[DFT-r2SCAN] Mg3Ru2ZnSn3 [P-62m]: CIELAB lightness = 75, CIELAB a* = 1, colour coordinate b* = -1, CIELAB chroma C* = 2
[r2SCAN+U] monoclinic BaF6W [C2/m]: atomic volume = 15 A^3/atom
[DFT-HSE06] trigonal Cl6InKZr [P-31c]: computed band gap = 3.1 eV
[DFT-r2SCAN] Ba2Au6GaAl [C2/m]: real dielectric function ε1(633 nm) = -6.5, imaginary part of the dielectric function at 633 nm = 14